DFT results

formula  space group  case  method  remark  result
a-SiO₂ with a surface fluorine concentration of 4.1 at./nm²  -  etch step (*O)2SiF2 + CF4(g) → (*O)SiF3 + *OCF3 (CF4 breaking the Si-O back bond), reacting Si: initial d(Si-F) = 1.56, 1.58 Å, d(Si-O) = 1.60, 1.61 Å, 1.61 Å bond broken, 1.45 nm² supercell  RPBE//r2SCAN+rVV10  not checked against measurements; one patch of a glass that a learned potential made; one site of one small amorphous model; the surface is metastable, as it has a lower form  reactant adsorption energy (negative if bound) 0.27 eV; relative energy of the product (separated reactants = 0) 0.50 eV
a-In–Ga–Zn–O with cation ratio In:Ga:Zn = 2:2:1  -  O atom (bonded to 2 In and 2 Ga; 2.82 Å from the defect) at interstitial H (charge -1; as a hydroxyl; nearest metals Ga at 2.3 Å, In at 2.5 Å, In at 2.7 Å, In at 2.9 Å and Zn at 3.2 Å)  LAK on r2SCAN geometries  such values missed their lab check; a learned potential made the glass; metals trap two of the electrons, and in HSE06 such forms are almost never as stable as charge +1  ¹⁷O C_Q -2.25 MHz
the aqueous cleavage of the Si-H bond of SiH(SiH3)2-H (a cluster model of silicon) by NH2O⁻  -  3 further explicit waters, etchant at 1 mol/L, associative path  r2SCAN-D4/SMD//B3LYP-D4  this method missed its lab check  overall free-energy barrier ΔG‡ (25 °C, largest climb from the reactants or any earlier minimum) 62.0 kJ/mol; common logarithm of the transition-state theory (TST) rate per bond per second in 1 molar etchant at 25 °C 1.9
an isolated pair of neutral Cs and Pb atoms  -  lowest electronic state found, relative to the separate atoms  scalar-relativistic r2SCAN  not checked against measurements  interaction energy at a separation of 0.4 Å 9432.0 eV; interaction energy at a separation of 0.45 Å 6640.6 eV; interaction energy at a separation of 0.5 Å 4836.0 eV; interaction energy at a separation of 0.6 Å 2704.6 eV; interaction energy at a separation of 0.7 Å 1580.7 eV; interaction energy at a separation of 0.8 Å 974.7 eV
gaseous SeH(NMe2)  -  name: (dimethylamido)hydridoselenium  ωB97X-D3(BJ)  -  Se partial atomic charge (Hirshfeld) 0.05 e; Hirshfeld charge on the terminal H atom bonded to the central Se 0.02 e; Hirshfeld group charge q(NMe₂) -0.08 e
beta-gallium sesquioxide  -  substitutional As impurity at the O site, O site type: 3 × Ga at mean 1.91 Å, spin polarization 0 μB at q = +1 and 1 μB at q = 0, metastable minimum used for q = +1  r²SCAN  a lower electronic state was found; one charge is never the lowest (negative U); the host also self-traps holes; such energies were too low in their lab check  vertical emission energy for radiative hole capture at charge state 0 0.47 eV
a-In–Ga–Zn–O with cation ratio In:Ga:Zn = 1:3:2  -  Zn atom (neighbours O at 1.89, 1.89 and 1.93 Å; H at 1.86 Å; nearest metal Zn at 2.86 Å; 1.86 Å from the defect) at interstitial H (charge 0; as H on metal; nearest metals Zn at 1.7 Å, Zn at 1.9 Å, Zn at 2.7 Å, In at 2.8 Å and Zn at 2.8 Å)  LAK on r2SCAN geometries  a learned potential made the glass; this form is never the stable one in HSE06  integrated s spin density within the atom's PAW sphere -0.008 electrons; p-orbital spin population in the atom's PAW sphere 0.005 electrons; d component of the site-projected spin magnetisation (PAW sphere) 0.043 electrons
bare C54-TiSi2(001)  -  surface Ti atom (bonded to 8 Si, and to Cl and Zr of the adsorbate; level with the adsorbate-free surface's top heavy atom; one of 2 alike) beside intact adsorbed ZrCl4, coverage 0.64 per nm²  r2SCAN+rVV10  the thin slab distorts; the surface is metastable, as it has a lower form; partly dissociated, with a bond stretched by over 18%  smallest bonded Ti–Si distance 2.59 Å; Ti-Si bond length (max) 2.86 Å; length of the Ti-Cl bond to the adsorbed species 2.45 Å; length of the Ti-Zr bond to the adsorbed species 3.16 Å
adlayer of PF₃ on the Si termination of CoSi₂(111)  -  A = 1.12 nm²  rev-vdW-DF2  not checked against measurements; at best metastable in rev-vdW-DF2  E_ads per adsorbate at 5.4 nm⁻² (average, negative = bound) -0.51 eV
gaseous HfEt  -  name: ethylhafnium  ωB97X-D3(BJ)  -  ZPVE 1.691 eV; lowest harmonic vibrational frequency 5 1/cm; highest vibrational frequency in the harmonic approximation 3102 1/cm
Pt  Fm-3m  in shear on (001) along [110], other stresses relaxed  GGA-PBEsol  the same calculation in r2SCAN missed its lab check; sensitive to the electronic smearing; in r2SCAN an instability sets in before the peak  theoretical shear strength at the first true-stress peak 6.14 GPa
interfacial N in the Ru(0001)/Ti(0001) coincidence cell  -  area per solute 1.01 nm², surface cell ratio 16:13, relative rotation 13.9°, residual Ti strain 2.2% / 2.2%  GGA-PBEsol  not checked against measurements; an idealized interface, with no sites tried inside the Ti  impurity segregation energy at the preferred site with respect to an interstitial position in bulk Ru (negative = exothermic) -3.72 eV
Si(110) slab with H atoms on the remaining surface sites  -  band of the Ge-H stretch of GeH bonded to Si (one mode per cell) at the reacting site after the step GeH3* → GeH* + H2(g) (at two bonded surface atoms (Si-GeH3 and Si-H)), simulation cell of 1.3 nm²  r2SCAN+rVV10  the product may have lower forms  harmonic normal-mode frequency 1950 1/cm; anharmonic vibrational frequency in the Morse approximation 1875 1/cm; harmonic frequency with H replaced by D 1388 1/cm
interstitial H in non-crystalline Ga-Zn oxide of metal ratio Ga:Zn = 1:2  -  156-atom supercell, sample 1, E_F at the CBM, referenced to ½H₂  HSE  a learned potential made the glass; the activation energy is too high, to judge by measurements  formation plus migration energy for long-range diffusion, from the lowest-energy site, charge state +1 0.80 eV
underdense amorphous InGaZnO₄ of density 5.53 g/cm³  -  H atom (neighbours Zn at 1.69 Å (which has 3 O), Zn at 1.69 Å (3 O); nearest O at 2.74 and 2.88 Å) at an O vacancy holding one H (charge -1; as H on metal; the missing O was bonded to 1 Ga and 3 Zn; nearest metals Zn at 2.0 Å, Ga at 2.2 Å, Zn at 2.5 Å, Zn at 2.5 Å and Zn at 2.7 Å)  HSE06 on r2SCAN geometries  such values missed their lab check, which had only other elements; a learned potential made the glass; it may ionize in a larger cell; metals trap two of the electrons, and in HSE06 such forms are almost never as stable as charge +1  C_Q(²H) 0.069 MHz; asymmetry parameter of the nuclear quadrupole interaction 0.31
baddeleyite-type hafnium(IV) oxide  -  interstitial Mo atom, M_tot = 0 μ_B at q = +6, M_tot = 1 μ_B at q = +5  HISS  an unsure charge correction; the host also self-traps holes; such values missed their lab check  vertical photoionization energy for hole emission from charge state +6 1.51 eV
I⁻ formation from gaseous SnClI₃ by electron-induced ion-pair dissociation, leaving SnClI₂⁺  -  -  B2GP-PLYP-D3(BJ)//ωB97X-D3(BJ)  not checked against measurements  thermochemical threshold E_th(0 K) 7.35 eV
elementary step CH₂CC* + * → CHCC* + H* on Mo(110)  -  -  rev-vdW-DF2  not checked against measurements  energy of reaction with all species adsorbed separately -0.41 eV
V_O in a-In-Ga-Zn-O (In:Ga:Zn = 2:3:1)  -  realization no. 6 of the 174-atom cell  HSE06 (relaxed in HSE06)  a learned potential made the glass; not checked against measurements; a lower path may be missing  E_m (long-range, from the deepest site), q = +2 1.74 eV
NH₂/NH-terminated β-Si₃N₄(10-10) (4.5 and 4.5 nm⁻², respectively)  -  recoil ejection of Si(NH2) from the surface, whole Si(NH₂) group kicked along the outward surface normal, 3 Si–N bonds to the surface, group's Si atom 2.23 Å below the topmost atom, 1.32 nm² cell, 0 K  HSE06 on r2SCAN geometries  not checked against measurements  single-point removal energy of neutral Si(NH₂) with no geometry optimization 12.78 eV
CH₂CNH adsorbed on the Hf/N termination of HfN(100)  -  -  rev-vdW-DF2  this method missed its lab check on binding energies  harmonic ΔG_ads at 200 °C, 10 Pa -1.15 eV; harmonic ΔG_ads at 300 °C, 10 Pa -0.87 eV; harmonic ΔG_ads at 400 °C, 10 Pa -0.59 eV
La–Bi pair (neutral atoms, isolated)  -  energies in the center-of-mass system, collision at zero impact parameter, lowest state found  scalar-relativistic ωB97M-V  not checked against measurements  r_min at 300 eV 1.066 Å; r_min at 1000 eV 0.796 Å; r_min at 3000 eV 0.584 Å
the reaction CH3CH2CH2CH3* → CH3CH2CH2CH2* + H* on Al-terminated Al3Ti(110)  -  -  optB88-vdW//rev-vdW-DF2  the same calculation in rev-vdW-DF2 missed its lab check  transition-state energy relative to the adsorbed reactant 1.70 eV; transition-state level on the energy profile, with the gas-phase reactant as zero 1.27 eV
Ti₂PbC MAX phase  -  -  PBEsol + Boltzmann transport  the same calculation in r2SCAN missed its lab check  electron-phonon resistivity at 295 K along [100] 13.5 uOhm cm; electrical resistivity due to phonon scattering at 295 K, current along c 46.5 uOhm cm; ρ_ph,avg at 295 K (average over directions) 17.7 uOhm cm